First-principles data

With DFT-PBEsol, we obtain for a neutral Ta vacancy defect (v_{Ta}) in Nb6Ta2Ti in C2/m (36-atom host supercell, chemical potentials taken from the elemental phases) a formation energy of 2.90 eV.

Calculations on a neutral As vacancy defect (v_{As}) (site 2 of 2) in Y8SiAs4S3 in R-3m (32-atom host supercell, chemical potentials taken from the elemental phases) with DFT (r2SCAN) yield a formation energy of 4.25 eV.

Calculations on a neutral Mn vacancy defect (v_{Mn}) in MnTiO4 in P21/c (36-atom host supercell, chemical potentials taken from the elemental phases) with r2SCAN+rVV10 (remark: doubtful: it includes the strain energy of another functional's geometry) yield a formation energy of 11.65 eV.

Calculations on neutral antisite Al on the Ga sublattice (Al_{Ga}) (next to 4 As) in Al3Ga2As3Sb2 in Imm2 (30-atom host supercell, chemical potentials taken from the elemental phases) with PET-OMat-S (machine-learned potential) yield a formation energy of -0.28 eV.

Calculations on neutral antisite Ag on the In sublattice (Ag_{In}) in In2AgSr in Cmcm (32-atom host supercell, chemical potentials taken from the elemental phases) with DFT-PBEsol yield a formation energy of 0.45 eV.

Calculations on neutral antisite Mg on the La sublattice (Mg_{La}) in LaMg6Ca in P-6m2 (48-atom host supercell, chemical potentials taken from the elemental phases) with r2SCAN-L (remark: doubtful: it includes the strain energy of another functional's geometry) yield a formation energy of 0.58 eV.

With hybrid DFT (HSE06), we obtain for a neutral Sr vacancy (10-fold site) in SrRuO3 in C2221 (40-atom cell, from the pure elements) (remark: doubtful: it includes the strain energy of another functional's geometry) a formation energy of 6.83 eV.

With SevenNet-0 (machine-learned potential), we obtain for neutral antisite Ni on the Fe sublattice (Ni_{Fe}) in Ni4PtFe3 in R-3m (32-atom host supercell, chemical potentials taken from the elemental phases) a formation energy of 0.20 eV.